La3Tl [Pm-3m] was studied in PBE, where its D(E) averaged from about 0.2 eV below to about 0.2 eV above E_F equals 1.494 states/eV per atom and its average Fermi velocity equals 2.751 10⁵ m/s.
platinum dibismuthide [P-3m1] (C2/m symmetry prior to optimization) was studied in LDA, where its D(E) averaged from about 0.2 eV below to about 0.2 eV above E_F equals 0.594 states/eV per atom and its energy relative to the Pa-3 phase equals 49.68 meV atom⁻¹.
Within PBEsol, CsCl-type cesium bromide is found to have a bulk modulus B of 16 GPa. In the lab, it shows a bulk modulus of 15.7 GPa (B2 (CsCl-type)).
Ca2TiCrO6 [P4/mmm] (at a pressure of 4 GPa) was studied in PET-OMat-S (machine-learned potential), where its cell volume per atom equals 11 A^3/atom.